Computed values

DD-RSH-CAM predicts that substitutional Br on the Se site (Br_Se) in fischesserite Ag₃AuSe₂ has a transition level above valence band (+1/0) of 0.94 eV and a transition level below conduction band (+1/0) of 0.00 eV.